DFT results

Q: What does r²SCAN+rVV10//rev-vdW-DF2 give for the reaction Co(Cp)* → Co(cyclo[CCHCHCHCH])* + H* on Co(0001) (remark: this method puts whole depositions too far uphill)?
A: The surface reaction energy ΔE, each adsorbate in its own cell is 0.15 eV.

Q: What does rev-vdW-DF2 give for the reaction WO(OH)* + H* → WO* + H2O* on W(110) (remark: this method puts whole depositions too far uphill)?
A: The surface reaction energy ΔE, each adsorbate in its own cell is 2.08 eV.

Task: estimate the rev-vdW-DF2 result for the reaction Pt(CH3)(Cp)* → Pt(CH3)* + (Cp)* on Si-terminated PtSi(011) (axes b < a < c) (remark: this method puts whole depositions too far uphill; the surface itself rearranges).
Answer: surface reaction energy ΔE, each adsorbate in its own cell -0.27 eV

Q: What does optB88-vdW//rev-vdW-DF2 give for cyclo[C(CH₂CH₃)(SiH)CHCHCHCH]* → cyclo[C(CH₂CH₃)(Si)CHCHCHCH]* + H* on Ni/Si-terminated NiSi(111) (remark: not checked against measurements; the surface itself rearranges)?
A: The surface reaction energy ΔE, each adsorbate in its own cell is -0.44 eV.

Task: estimate the rev-vdW-DF2 result for the H-transfer step from adsorbed CH₃C(O)CC(CH)O to the Mo(110) surface, CH₃C(O)CC(CH)O* → CH₂C(O)CC(CH)O* + H* (remark: not checked against measurements).
Answer: surface reaction energy ΔE, each adsorbate in its own cell 0.01 eV

Q: What does ωB97M-V//r²SCAN+rVV10 give for the reaction Ge-H* + Ge2H6 → Ge-GeH3* + GeH4 on H-terminated Si₀.₅Ge₀.₅(100)-(2×1) (one H per dimer atom) (1.22 nm² supercell) (remark: not checked against measurements; one random arrangement of the alloy)?
A: The ΔE_rxn (separated reactants → adsorbed products) is -0.54 eV, the overall energy change of reaction from isolated reactants to isolated products is -0.29 eV and the ΔE_des (gaseous product) is 0.25 eV.

Task: estimate the rev-vdW-DF2 result for the dissociation step *CH₃NC(CH₂)NCH → *CH₃NCCH₂ + *HCN on the (101̄1) facet of Ru (remark: not checked against measurements).
Answer: surface reaction energy ΔE, each adsorbate in its own cell -0.98 eV

Q: What does optB88-vdW//rev-vdW-DF2 give for the H-transfer step from adsorbed CHNH to the Cu(111) surface, CHNH* → CNH* + H* (remark: not checked against measurements)?
A: The surface reaction energy ΔE, each adsorbate in its own cell is 0.17 eV.

Task: estimate the HSE06-D3(BJ)//r²SCAN+rVV10 result for the reaction O-H* + Ge2H6 → O-GeH2(GeH3)* + H2 on amorphous SiO₂ after drying, with exposed, strained Si and a free OH coverage of 1.4 per nm² (1.45 nm² supercell) (remark: not checked against measurements; one patch of a glass that a learned potential made; the slab has a lower form).
Answer: ΔE_rxn (separated reactants → adsorbed products) -0.62 eV, overall energy change of reaction from isolated reactants to isolated products -0.55 eV and ΔE_des (gaseous product) 0.08 eV

Task: estimate the RPBE//rev-vdW-DF2 result for the elementary step cyclo[CH(SiH)CHCHCHCH]* → C5H5* + SiH* on hexagonal MoSi₂(101̄1) (Si termination) (remark: not checked against measurements).
Answer: surface reaction energy ΔE, each adsorbate in its own cell 0.15 eV

Q: What does rev-vdW-DF2 give for Ti(NH₂)Br₃(a) → TiBr₃(a) + NH₂(a), TiN(100), N/Ti termination (remark: this method puts whole depositions too far uphill)?
A: The surface reaction energy ΔE, each adsorbate in its own cell is 1.62 eV.

Q: What does optB88-vdW//rev-vdW-DF2 give for the reaction AlH(CH3)2* → AlH(CH3)* + CH3* on Al-terminated θ-CuAl2(001) (remark: this method puts whole depositions too far uphill)?
A: The surface reaction energy ΔE, each adsorbate in its own cell is -0.15 eV.

Task: estimate the rev-vdW-DF2//r²SCAN+rVV10 result for the reaction Hhfac → hfac* + H* (by O-H scission, opening one of the surface's Si-N bonds; Hhfac = hexafluoroacetylacetone (enol)) on amorphous Si₃N₄ surface with 4.3 NH₂ nm⁻² and 4.3 NH nm⁻² (1.16 nm² supercell) (remark: not checked against measurements; its edge-sharing tetrahedra may be unusually reactive; one patch of a glass that a learned potential made; the slab has a lower form).
Answer: ΔE_rxn (separated reactants → adsorbed products) -0.67 eV

Q: What does r²SCAN+rVV10//rev-vdW-DF2 give for the reaction cyclo[C(CH2CH3)CH2CH2CHCH]* → EtCpH* + H* on Al/Ni-terminated NiAl(110) (EtCpH: 1-ethylcyclopentadiene) (remark: not checked against measurements)?
A: The surface reaction energy ΔE, each adsorbate in its own cell is -0.20 eV.

Q: What does r²SCAN+rVV10 give for the reaction [C4H10O3Si]H* + MoO2Cl2 → [C4H10O3Si]MoO2Cl* + HCl at a full inhibitor layer of butyltrihydroxysilane (bound by Si(nBu)(OH)3 + OH* → SiC4H11O3* + H2O; 3.6 per nm²), less one molecule per cell, on a-Al₂O₃ slab with 7.2 surface OH per nm² (1.11 nm² supercell) (remark: not checked against measurements; one patch of a glass that a learned potential made; the reference layer relaxed to a lower form; the separated products may be too high; the slab has a lower form)?
A: The overall energy change of reaction from isolated reactants to isolated products is 0.05 eV.

Task: estimate the rev-vdW-DF2//r²SCAN+rVV10 result for the reaction O-H* + HfCp2Cl2 → O-Hf(C5H5)2Cl* + HCl (HfCp2Cl2 = dichlorobis(cyclopentadienyl)hafnium) on model native oxide of Cu: Cu₂O(100), bridging OH coverage 5.6 per nm² (1.43 nm² supercell) (remark: not checked against measurements).
Answer: ΔE_rxn (separated reactants → adsorbed products) -0.42 eV, overall energy change of reaction from isolated reactants to isolated products -0.16 eV, energy of the separated products relative to the separated reactants, with surface annealing -0.34 eV and ΔE_des (gaseous product) 0.25 eV